Computed values

formula  system  functional  remark  ¹¹⁵In NQCC (C_Q) [MHz]  asymmetry parameter η of the electric field gradient tensor
low-density amorphous InGaZnO4 (5.53 g/cm³)  In atom (bonded to 5 O; 3.79 Å from the defect) at an O vacancy holding two H (charge 0; as two H on metals; the missing O was bonded to 1 Ga and 2 Zn; nearest metals Zn at 1.7 Å, Ga at 2.2 Å, Zn at 2.6 Å, Zn at 3.3 Å and Ga at 3.7 Å)  DFT (r2SCAN)  such values missed their lab check, which had only other elements; a learned potential made the glass; includes a lasting rearrangement of the glass  -186  0.46